First-principles data

[r2SCAN molecular dynamics] GaN(0001), with three Cl for every four top Ga atoms, one impact of a neutral 25 eV Ne atom, incident along the normal, on a line that passes 1.42 Å from Cl 1.8 Å above the top and 0.16 Å from Ga 0.1 Å below the top, slab at 0 K (remark: one trajectory, not a mean): greatest recoil energy of any of the slab's Cl atoms = 3.51 eV